Within r2SCAN, a Ga atom (bonded to 5 O; 3.85 Å from the defect) at an O vacancy holding two H (charge +2; as one H on metal and a hydroxyl; the missing O was bonded to 2 In, 1 Ga and 1 Zn; nearest metals Ga at 2.0 Å, In at 2.2 Å, Zn at 2.5 Å, In at 2.5 Å and Zn at 3.2 Å) in amorphous-phase InGaZnO₄ (remark: such values missed their lab check; a learned potential made the glass) is found to have a C_Q(⁷¹Ga) of -15.6 MHz and an asymmetry ηQ of the quadrupole coupling tensor of 0.24.